Simulation summary

Task: estimate the DFT-PBEsol result for the band of the C-C stretch of CH bonded to two C and Hf (the lower in wavenumber of 2 such; one mode per cell) at the reacting site after the step O-Hf(C5H5)(NMe2)2* → O-HfH(C5H5)(NMe2)* + MeN=CH2 (earlier: HfCp(NMe2)3 binds at O-H and loses NMe2 as HNMe2) on α-cristobalite SiO2(101) surface with 4.9 single silanol groups per nm² (1.6 nm² cell) (remark: such values missed their lab check in r2SCAN+rVV10; the product may have lower forms).
Answer: vibrational frequency in the harmonic approximation 1135 cm^-1